{"compound": "wurtzite InN", "space_group": "P63mc", "system": "Bi on In's site", "method": "r2SCAN meta-GGA", "distance from the Bi atom to its nearest neighbour, N (charge +2) [Å]": 2.15, "displacement of the Bi atom from the lattice site (charge +2) [Å]": 0.01}